Simulation summary

Compound; Space group; Case; Functional; Result
Pd2Ge3; Pnma; Co_Pd (6-fold site), 12.5% Co-doped; HSE06; density of states within about 0.4 eV of the Fermi level 0.233 states/eV per atom
Nb3NiS6; P6322; Ga_Ni, 1 of 4 replaced; PBEsol; "density of states within about 0.4 eV of the Fermi level 0.469 states/eV per atom; spin polarisation near the Fermi level 0.19 %; net spin moment of the cell 3.928 μB; largest spin moment on one atom 0.694 μB"
TaW2; P63/mmc; -; vdW-DF-cx; density of states within about 0.4 eV of the Fermi level 0.836 states/eV per atom
TiTaRu6; P4/mmm; neutral Ta_Ru (next to 8 Ru and 4 Ti), supercell of 32 atoms; r2SCAN; density of states within about 0.4 eV of the Fermi level 1.019 states/eV per atom
Ti3Ta4SiC4; P3m1; Nb substituting for Ta (site 1 of 4), 1 in 16; HSE06; density of states within about 0.4 eV of the Fermi level 0.380 states/eV per atom
SnGe14C; P3m1; -; HSE06; density of states within about 0.4 eV of the Fermi level 0.047 states/eV per atom
TiMo2Si6; C222; -; PBEsol; density of states within about 0.4 eV of the Fermi level 0.363 states/eV per atom
HfTaSi; P4/mbm; -; HSE03; density of states within about 0.4 eV of the Fermi level 0.425 states/eV per atom
Ti2Pt9In; P4/mmm; neutral In_Pt (site 2 of 4), supercell of 24 atoms; r2SCAN; density of states within about 0.4 eV of the Fermi level 0.539 states/eV per atom
CaMn4Al8; I4/mmm; Ni_Mn, 25% Ni-doped; PBEsol; "density of states within about 0.4 eV of the Fermi level 0.712 states/eV per atom; spin polarisation near the Fermi level -19.37 %; net spin moment of the cell 6.097 μB; largest spin moment on one atom 2.126 μB"
La3ScO; R-3m; S_O, 1 of 7 replaced; PBEsol; density of states within about 0.4 eV of the Fermi level 1.058 states/eV per atom
La2Pd3InSi4; P-4m2; -; r2SCAN; density of states within about 0.4 eV of the Fermi level 0.315 states/eV per atom
LaNi2GeN; C2/c; neutral v_Ge, supercell of 30 atoms; LDA; density of states within about 0.4 eV of the Fermi level 0.706 states/eV per atom
Ti4GeC2Bi; P-6m2; neutral Bi_Ti (site 2 of 2), supercell of 32 atoms; r2SCAN; density of states within about 0.4 eV of the Fermi level 0.569 states/eV per atom
TiPd2; I4/mmm; Ir_Pd, 1 of 18 replaced; r2SCAN; density of states within about 0.4 eV of the Fermi level 0.621 states/eV per atom
Ba2Pt4Ga3Sn; P-4m2; -; OFR2; density of states within about 0.4 eV of the Fermi level 0.487 states/eV per atom